First-principles data

[r²SCAN+rVV10] rhombohedral As16Te3 (No. 166): density ρ = 5.89 g/cm^3, E_compound − E_competing phases = 31 meV/atom, E_coh per atom = 2.94 eV per atom, N(E_F) = 0.09 per eV per atom
[r2SCAN] tetragonal RbNa2AsO4 (No. 121): density ρ = 3.60 g/cm^3, E_compound − E_competing phases = 1 meV/atom, E_coh per atom = 4.01 eV per atom
[r2SCAN] rhombohedral InGa3O6 (No. 146): density ρ = 6.74 g/cm^3, E_compound − E_competing phases = 44 meV/atom, E_coh per atom = 4.78 eV per atom
[r2SCAN] tetragonal V2Al (No. 139): density ρ = 5.05 g/cm^3, E_coh per atom = 4.54 eV per atom, N(E_F) = 0.84 per eV per atom
[r²SCAN+rVV10] tetragonal NaSr2NdTi4O12 (No. 111): density ρ = 5.22 g/cm^3, E_compound − E_competing phases = 17 meV/atom
[r²SCAN+rVV10] Rb2InGe4As7 (Cm): density ρ = 4.73 g/cm^3, E_compound − E_competing phases = 37 meV/atom, E_coh per atom = 3.25 eV per atom, N(E_F) = 0.09 per eV per atom
[r2SCAN] Sc4SiS2 (R-3m): density ρ = 3.23 g/cm^3, E_compound − E_competing phases = 164 meV/atom, E_coh per atom = 5.17 eV per atom, N(E_F) = 0.43 per eV per atom
[r²SCAN+rVV10] stannite AZTS: density ρ = 4.86 g/cm^3, E_compound − E_competing phases = 27 meV/atom, E_coh per atom = 3.42 eV per atom; vs measured: Ag2ZnSnS4 (pirquitasite, I-4): density 4.822 g/cm³ (calculated from X-ray cell, X-ray diffraction)
[r²SCAN+rVV10] skutterudite Ge3Ir2S3: density ρ = 8.09 g/cm^3, E_compound − E_competing phases = -100 meV/atom, E_coh per atom = 5.17 eV per atom; vs measured: IrGe1.5S1.5 (alloy, skutterudite-type): density 8.12 g/cm³ (298 K, X-ray diffraction)
[r2SCAN] Sr2Pt3Si5 (Ibam): density ρ = 8.26 g/cm^3, E_compound − E_competing phases = -2 meV/atom, E_coh per atom = 5.24 eV per atom, N(E_F) = 0.28 per eV per atom
[r²SCAN+rVV10] rhombohedral ZnPdF6 (No. 148): density ρ = 5.08 g/cm^3, E_compound − E_competing phases = -80 meV/atom, E_coh per atom = 3.36 eV per atom; vs measured: density 4.9 g/cm³ (LiSbF6 type, X-ray)
[r2SCAN] double perovskite barium manganese tungstate: density ρ = 7.32 g/cm^3, E_compound − E_competing phases = -53 meV/atom, E_coh per atom = 6.03 eV per atom